formula, symmetry, method, net magnetization [Bohr magnetons per atom]
K-Na-Ag compound KNa8Ag4, #139, r2SCAN, 0.00